DFT results

Calculations on RuPt2AgAu4 (space group R-3m, #166) with r2SCAN meta-GGA yield a density of 17.26 g/cm³, a mean distance to the nearest neighbour of 2.771 Å, a lattice constant a of 4.554 Å, a lattice constant c of 22.28 Å and a mean distance from the Au site to its 8 nearest neighbours of 2.788 Å.
With HSE06 hybrid DFT, we obtain for FrKMnF5 (space group Pmmm) a density of 4.174 g/cm³, a mean distance to the nearest neighbour of 2.189 Å, a lattice constant a of 4.194 Å, a lattice constant b of 5.827 Å, a lattice constant c of 6.708 Å and a mean distance from the K site to its 10 nearest neighbours of 2.933 Å.
Calculations on GeSe2 (space group P63/mmc) with r2SCAN+rVV10 yield a density of 5.926 g/cm³, a mean distance to the nearest neighbour of 2.673 Å, a lattice constant a of 3.664 Å, a lattice constant c of 11.11 Å and a shortest distance from Ge to another atom of 2.673 Å. As measured, GeSe2 (amorphous) has a density of 4.22 g/cm³.
With r2SCAN meta-GGA, we obtain for Cd3SeTe2 (space group I4/mmm) a density of 6.962 g/cm³, a mean distance to the nearest neighbour of 2.892 Å, a lattice constant a of 4.214 Å, a lattice constant c of 18.04 Å and a mean distance from the Cd site to its 6 nearest neighbours of 2.990 Å.
Calculations on Cu2HgSnTe4 (space group C2, #5) with r2SCAN meta-GGA yield a density of 6.560 g/cm³ and a mean distance to the nearest neighbour of 2.635 Å. Experiment gives Cu2HgSnTe4 (tetragonal, I-42m) a density of 6.66 g/cm³ (directly measured, not X-ray).
Calculations on La6Bi3PTe2 (space group C2/m, #12) with r2SCAN meta-GGA yield a density of 7.017 g/cm³, a mean distance to the nearest neighbour of 3.168 Å, a lattice constant a of 20.02 Å, a lattice constant b of 4.593 Å, a lattice constant c of 9.223 Å and a β of the conventional cell of 102.9 °.
With r2SCAN meta-GGA, we obtain for antiperovskite Ca3SnO (+1.5% biaxial strain in the (110) plane) a density of 3.675 g/cm³, a mean distance to the nearest neighbour of 2.624 Å, a shortest distance from O to its first shell of neighbours of 2.425 Å, a longest distance from O to its first shell of neighbours of 2.450 Å and a strain normal to the (110) plane of -0.539 %.
With r2SCAN meta-GGA, we obtain for Ta3Al4 (space group Immm, #71) a density of 9.464 g/cm³, a mean distance to the nearest neighbour of 2.637 Å, a lattice constant a of 2.846 Å, a lattice constant b of 4.440 Å, a lattice constant c of 18.07 Å and a mean distance from the Al site to its first shell of neighbours of 2.571 Å.
Calculations on Mo5CuAl4 (space group P4/mmm, #123) with r2SCAN meta-GGA yield a density of 7.273 g/cm³, a mean distance to the nearest neighbour of 2.699 Å, a lattice constant a of 2.699 Å, a lattice constant c of 20.41 Å and a mean distance from the Mo site to its 12 nearest neighbours of 2.763 Å.
With r2SCAN meta-GGA, we obtain for Mn2W7 (space group P-3m1, #164) a density of 16.80 g/cm³, a mean distance to the nearest neighbour of 2.680 Å, a lattice constant a of 4.432 Å, a lattice constant c of 8.116 Å and a mean distance from the Mn site to its 14 nearest neighbours of 2.890 Å.
With HSE06 hybrid DFT, we obtain for LiCu2TaSeS3 (space group Imm2, #44) a density of 4.221 g/cm³, a mean distance to the nearest neighbour of 2.347 Å, a lattice constant a of 7.858 Å, a lattice constant b of 7.999 Å and a lattice constant c of 12.27 Å.
Calculations on NbIrSi (space group Imma, #74) with r2SCAN meta-GGA yield a density of 11.84 g/cm³, a mean distance to the nearest neighbour of 2.585 Å, a lattice constant a of 4.925 Å, a lattice constant b of 5.239 Å, a lattice constant c of 6.811 Å and a mean distance from the Ir site to its 6 nearest neighbours of 2.524 Å.
With HSE06+D3, we obtain for Xe (space group Im-3m) a density of 2.983 g/cm³, a mean distance to the nearest neighbour of 4.562 Å, a lattice constant a of 5.268 Å and a shortest distance from Xe to another atom of 4.562 Å. In the lab, Xe (fcc, Fm-3m) shows a density of 3.78 g/cm³.
Calculations on VPO5 (space group C2/c, #15) with r2SCAN meta-GGA yield a density of 3.437 g/cm³, a mean distance to the nearest neighbour of 1.604 Å, a lattice constant a of 7.154 Å, a lattice constant b of 7.166 Å, a lattice constant c of 6.984 Å and a β of the conventional cell of 119.1 °.
Calculations on C7H7Cl2CuN7 (space group P-1, #2) (at 3 GPa) with r2SCAN+D3(BJ) yield a density of 2.217 g/cm³, a mean distance to the nearest neighbour of 1.266 Å, a shortest distance from Cl to its first shell of neighbours of 2.173 Å and a change in volume of -14.12 %.
Calculations on La4Li4SiGe3 (space group C2) with DFT (PBEsol) yield a density of 5.003 g/cm³, a mean distance to the nearest neighbour of 2.682 Å, a lattice constant a of 6.245 Å, a lattice constant b of 14.12 Å, a lattice constant c of 6.244 Å and a β of the conventional cell of 90.02 °.
Calculations on YNiAg (space group Pmma, #51) with r2SCAN meta-GGA yield a density of 7.106 g/cm³, a mean distance to the nearest neighbour of 2.614 Å, a lattice constant a of 4.041 Å, a lattice constant b of 3.605 Å, a lattice constant c of 8.196 Å and a mean distance from the Ag site to its 3 nearest neighbours of 2.661 Å.
Calculations on UFeAl (space group P-62m, #189) with DFT (PBEsol) yield a density of 11.28 g/cm³, a mean distance to the nearest neighbour of 2.575 Å, a lattice constant a of 6.425 Å, a lattice constant c of 3.964 Å and a mean distance from the Al site to its 12 nearest neighbours of 2.791 Å. In experiments on UFeAl (P-62m), a = 6.67 Å (Fe2P type).
Calculations on GeBi2Te4 (space group I-4m2, #119) with r2SCAN meta-GGA yield a density of 7.065 g/cm³, a mean distance to the nearest neighbour of 3.046 Å, a lattice constant a of 6.205 Å, a lattice constant c of 12.22 Å and a mean distance from the Bi site to its 6 nearest neighbours of 3.114 Å. When GeBi2Te4 (trigonal, R-3m) is measured, the density is 7.512 g/cm³ (calculated from X-ray cell).
With HSE06 hybrid DFT, we obtain for LuAsO4 (space group P21/c, #14) a density of 8.083 g/cm³, a mean distance to the nearest neighbour of 1.860 Å, a lattice constant a of 7.204 Å, a lattice constant b of 5.125 Å, a lattice constant c of 7.110 Å and a β of the conventional cell of 100.7 °.
With r2SCAN+D3(BJ), we obtain for hexachlorobenzene (C6Cl6) a density of 2.118 g/cm³, a mean distance to the nearest neighbour of 1.554 Å, a lattice constant a of 6.895 Å, a lattice constant b of 5.441 Å, a lattice constant c of 12.02 Å and a β of the conventional cell of 98.04 °.
Calculations on Zr2GePTe2 (space group P-4m2, #115) with r2SCAN+D3(BJ) yield a density of 6.542 g/cm³, a mean distance to the nearest neighbour of 2.786 Å, a lattice constant a of 3.712 Å, a lattice constant c of 9.972 Å and a mean distance from the P site to its 8 nearest neighbours of 2.694 Å.
Calculations on LaPtGeN (space group P4/nmm, #129) with r2SCAN meta-GGA yield a density of 9.917 g/cm³, a mean distance to the nearest neighbour of 2.150 Å, a lattice constant a of 4.004 Å, a lattice constant c of 8.788 Å and a mean distance from the Pt site to its 4 nearest neighbours of 2.485 Å.
Calculations on Ti5NbCu6 (space group Immm, #71) with r2SCAN meta-GGA yield a density of 6.910 g/cm³, a mean distance to the nearest neighbour of 2.548 Å, a lattice constant a of 4.289 Å, a lattice constant b of 6.457 Å, a lattice constant c of 12.38 Å and a mean distance from the Cu site to its 13 nearest neighbours of 2.774 Å.
With DFT (PBEsol), we obtain for Ba2AsVN4 (space group P4mm, #99) a density of 6.111 g/cm³, a mean distance to the nearest neighbour of 2.102 Å, a lattice constant a of 4.016 Å, a lattice constant c of 7.691 Å and a mean distance from the As site to its 5 nearest neighbours of 2.083 Å.
Calculations on ordered CdSe0.5Te0.5 (space group P3m1, #156) with r2SCAN meta-GGA yield a density of 5.594 g/cm³, a mean distance to the nearest neighbour of 2.706 Å, a lattice constant a of 4.488 Å, a lattice constant c of 7.343 Å and a shortest distance from Cd to another atom of 2.659 Å.
With r2SCAN meta-GGA, we obtain for Sc3CuSnSe7 (space group P63, #173) a density of 5.369 g/cm³, a mean distance to the nearest neighbour of 2.505 Å, a lattice constant a of 9.828 Å, a lattice constant c of 6.433 Å and a mean distance from the Sc site to its 9 nearest neighbours of 3.029 Å.
With r2SCAN meta-GGA, we obtain for GeSi10C5 (space group P3m1, #156) (at 12 GPa) a density of 3.649 g/cm³, a mean distance to the nearest neighbour of 1.992 Å, a shortest distance from Ge to its first shell of neighbours of 1.855 Å, a longest distance from Ge to its first shell of neighbours of 1.855 Å and a change in volume of -19.12 %.
Calculations on TiMnFe2Ir2Al2 (space group Fmm2, #42) with DFT (PBEsol) yield a density of 10.71 g/cm³, a mean distance to the nearest neighbour of 2.523 Å, a lattice constant a of 8.292 Å, a lattice constant b of 8.293 Å and a lattice constant c of 11.78 Å.
Calculations on alpha-YSF with DFT (PBEsol) yield a density of 4.923 g/cm³, a mean distance to the nearest neighbour of 2.541 Å, a lattice constant a of 3.734 Å, a lattice constant c of 6.772 Å and a mean distance from the Y site to its 4 nearest neighbours of 2.420 Å. Experiment gives it a density of 4.79 g/cm³ (tetragonal PbFCl type, X-ray density) and a = 3.77, c = 6.8 Å (α (PbFCl type), X-ray powder diffraction).
With r2SCAN meta-GGA, we obtain for VCrP (space group P-62m, #189) a density of 6.290 g/cm³, a mean distance to the nearest neighbour of 2.344 Å, a lattice constant a of 6.239 Å, a lattice constant c of 3.146 Å and a mean distance from the V site to its 11 nearest neighbours of 2.590 Å.
With DFT (PBEsol), we obtain for Sc4Li4Te7Se (space group R3m, #160) a density of 4.831 g/cm³, a mean distance to the nearest neighbour of 2.862 Å, a lattice constant a of 8.083 Å, a lattice constant c of 21.50 Å and a mean distance from the Li site to its 6 nearest neighbours of 3.015 Å.